Computed values

## Sn₆Cu₃AuCo₂ in P312, No. 149, Ni_Co (next to 2 Cu and 6 Sn), substituted fraction x = 1/6
LDA results
density of states within about 0.4 eV of the Fermi level: 0.504 states/eV per atom

## In₂Ti₃Se₆ in C2/m, No. 12
GGA-PBEsol results
density of states within about 0.4 eV of the Fermi level: 0.574 states/eV per atom
shear modulus (Hill average): 27.53 GPa
Young's modulus (Hill average): 68.68 GPa
Poisson's ratio (Hill average): 0.247
longitudinal speed of sound in a polycrystal: 3.817 km/s
transverse speed of sound in a polycrystal: 2.212 km/s

## Mo₃TiGe₇Si in Pm, No. 6, neutral Vac_Ge (next to 2 Ge, 2 Mo and 2 Ti), supercell size: 24 atoms
LDA results
density of states within about 0.4 eV of the Fermi level: 0.522 states/eV per atom

## Mg5Sn2 in C2/c
LDA results
density of states within about 0.4 eV of the Fermi level: 0.363 states/eV per atom

## Zn₃Pt₂Sc in P6/mmm, No. 191, neutral Zn_Pt, supercell size: 36 atoms
r²SCAN+SOC results
density of states within about 0.4 eV of the Fermi level: 0.464 states/eV per atom

## hP12-tungsten diboride, Y_W, 25% Y doping
r²SCAN results
density of states within about 0.4 eV of the Fermi level: 0.249 states/eV per atom

## Al₂YLa in P4/mmm, No. 123, Ge_Al, substituted fraction x = 1/16
r²SCAN results
density of states within about 0.4 eV of the Fermi level: 0.464 states/eV per atom

## PtHfSi in P2₁/m, No. 11
GGA-PBEsol results
density of states within about 0.4 eV of the Fermi level: 0.279 states/eV per atom

## WSe₆ICl₆ in P1̄, No. 2, neutral Cl_Se (site 3 of 3), supercell size: 28 atoms
LDA results
density of states within about 0.4 eV of the Fermi level: 0.544 states/eV per atom

## Sc4PtAu3 in Pmmm, neutral Sc vacancy (next to 8 Au), 32-atom cell
GGA-PBEsol results
density of states within about 0.4 eV of the Fermi level: 0.708 states/eV per atom

## Al₂ScCa₂Se₆ in C2, No. 5
GGA-PBEsol results
density of states within about 0.4 eV of the Fermi level: 0.329 states/eV per atom
shear modulus (Hill average): 31.14 GPa
Young's modulus (Hill average): 77.77 GPa
highest zone-centre vibration of the computed cell: 309.5 cm⁻¹
energy of mixing from Ca2Sc3Se6 and Ca2Al3Se6 in the C2/m structure: 8.670 meV/atom
Poisson's ratio (Hill average): 0.249

## MoV₂Ge₆ in C222, No. 21, neutral Va_V, supercell size: 36 atoms
r²SCAN results
density of states within about 0.4 eV of the Fermi level: 0.435 states/eV per atom

## Sr2Pd4P3 in I-4m2
GGA-PBEsol results
density of states within about 0.4 eV of the Fermi level: 0.440 states/eV per atom

## Al₅BN₃As₃ in P3m1, No. 156, Te_As (site 3 of 3), substituted fraction x = 1/12
HSE results
density of states within about 0.4 eV of the Fermi level: 0.084 states/eV per atom

## TiNbGaAl in Pmmm
HISS results
density of states within about 0.4 eV of the Fermi level: 0.383 states/eV per atom

## Ru₂BaSb₂ in Fmmm, No. 69
HSE results
density of states within about 0.4 eV of the Fermi level: 0.283 states/eV per atom

## Cu₂MgCaP₂ in P3̄m1, No. 164, neutral Pᵢ, supercell size: 24 atoms
HSE results
density of states within about 0.4 eV of the Fermi level: 0.213 states/eV per atom

## Al₃AgTi₂ in R3̄m, No. 166, Hg_Al, substituted fraction x = 1/12
r²SCAN results
density of states within about 0.4 eV of the Fermi level: 0.512 states/eV per atom
spin polarisation near the Fermi level: -28.71 %
net spin moment of the cell: 8.192 μB
largest spin moment on one atom: 1.006 μB

## Ti₅Mg in P6̄m2, No. 187, neutral Vac_Ti (site 2 of 3), supercell size: 24 atoms
GGA-PBEsol results
density of states within about 0.4 eV of the Fermi level: 1.242 states/eV per atom

## Ti₄N₃ in I4/mmm, No. 139, neutral Vac_N (site 1 of 2), supercell size: 35 atoms
N12 results
density of states within about 0.4 eV of the Fermi level: 0.639 states/eV per atom

## Ta4TiC5 in R-3m, Si substituting for C (site 2 of 3), 1 in 20
r²SCAN results
density of states within about 0.4 eV of the Fermi level: 0.294 states/eV per atom

## PtSn₂TaSe₈ in Pm, No. 6, neutral Vac_Se (site 6 of 8), supercell size: 36 atoms
vdW-DF2 results
density of states within about 0.4 eV of the Fermi level: 0.236 states/eV per atom

## Mg3Ag4Al in I4/mmm, Au substituting for Mg (14-fold site), 3.7% Au
r²SCAN+SOC results
density of states within about 0.4 eV of the Fermi level: 0.219 states/eV per atom

## ScGeSe in P4/nmm, No. 129, Y_Sc, 12.5% Y doping
GGA-PBEsol results
remark: doubtful
density of states within about 0.4 eV of the Fermi level: 0.391 states/eV per atom

## MgPd7Te2 in Fmmm, I substituting for Te, 1 in 6
r²SCAN results
density of states within about 0.4 eV of the Fermi level: 0.464 states/eV per atom

## Hf3Zr4TaN8 in P3m1, O substituting for N (site 3 of 8), 4.17% O
mBEEF results
density of states within about 0.4 eV of the Fermi level: 0.274 states/eV per atom

## AgPt₉Mg₂ in P4/mmm, No. 123, Zn_Mg, substituted fraction x = 1/4
r²SCAN results
density of states within about 0.4 eV of the Fermi level: 0.741 states/eV per atom

## GaAg₂GeTe₄ in I4̄, No. 82, neutral Vac_Ga, supercell size: 32 atoms
SG4 results
density of states within about 0.4 eV of the Fermi level: 0.277 states/eV per atom

## HgIn₄Te₃ in P2/c, No. 13
r²SCAN+D3(BJ)-ATM results
density of states within about 0.4 eV of the Fermi level: 0.329 states/eV per atom

## copper germanium sulphide in Imm2, No. 44, Na_Ge, substituted fraction x = 1/5
GGA-PBEsol results
density of states within about 0.4 eV of the Fermi level: 0.377 states/eV per atom

## VNb₂O₆ in P4₂/mnm, No. 136, neutral Va_Nb, supercell size: 36 atoms
GGA-PBEsol results
remark: not the ground state
density of states within about 0.4 eV of the Fermi level: 0.407 states/eV per atom
spin polarisation near the Fermi level: 65.30 %
net spin moment of the cell: 6.921 μB
largest spin moment on one atom: 1.323 μB

## V₃P in I4̄, No. 82, neutral Hᵢ, supercell size: 32 atoms
HSE results
density of states within about 0.4 eV of the Fermi level: 0.480 states/eV per atom